Calculated properties

SrCaMgSe₃ (No. 15)
functional: DFT (PBEsol)
remark: doubtful: the cell and its end members may not have kept one structure
mixing enthalpy with respect to Immm Ca₂MgSe₃ and Immm Sr₂MgSe₃: 6.959 meV/atom